HSE run on Pt2NiAgCu8 in P2/m, neutral Cu antisite on the Pt site (CuPt), vs. pure elements, 24 atoms/cell (remark: doubtful: it includes the strain energy of another functional's geometry) finished: formation enthalpy = 0.40 eV
MACE-MPA-0+D3(BJ) (machine-learned potential) run on Cd4Hg3Te7 in Imm2, neutral Cd interstitial, 28-atom cell, from the pure elements finished: formation enthalpy = 0.59 eV
r²SCAN run on Sr2RuGa3 in P63/mmc, neutral Sr-site vacancy (VSr), vs. pure elements, 36 atoms/cell finished: formation enthalpy = 1.61 eV
PET-OMAD-S (machine-learned potential) run on YSc3C2S2 in P3m1, neutral C-on-S antisite (next to 3 Sc and 3 Y), 32-atom cell, from the pure elements finished: formation enthalpy = 6.15 eV